With GGA-PBEsol, we obtain for the band of the O-H stretch of OH bonded to Ru (one mode per cell) at the reacting site after the step O-Ru(C5H5)* + H2O + H2O → O-Ru(OH)* + CpH + H2O (earlier: RuCp2 binds at O-H and loses Cp as CpH) on α-cristobalite SiO2(101) with 4.9 single silanols per nm² (1.6 nm² cell) (remark: the product may have lower forms) a bond length averaged over the stretching bonds of 0.972 Å.